Computed values

compound  space group  case  method  remark  result
TaW₆Ru  No. 123  -  BLYP  doubtful: it includes the strain energy of another functional's geometry  heat of formation 0.07 eV/atom
In4SiS4  Cc  -  GGA-PBEsol  -  calculated E_g^dir 0.649 eV
Pd₅PbAs  No. 123  -2.4% biaxial strain in the (001) plane  GGA-PBEsol  -  average volume per atom 16.1 Å^3/atom
YScCO  No. 186  -  AM05  -  heat of formation -1.79 eV/atom
TaW₃S₂Se₆  No. 187  -  rev-vdW-DF2  -  electronic density of states near the Fermi level (within about 0.4 eV) 0.188 states/eV per atom
Mg₂HgZnTe₄  No. 8  -  r²SCAN  doubtful: it includes the strain energy of another functional's geometry  heat of formation -0.70 eV/atom
BeCdHgTe₃  No. 8  -  LDA  doubtful: it includes the strain energy of another functional's geometry  heat of formation -0.23 eV/atom
NaPdAu₃C₆N₆  No. 149  -  vdW-DF3-opt2  -  calculated band gap 0.00 eV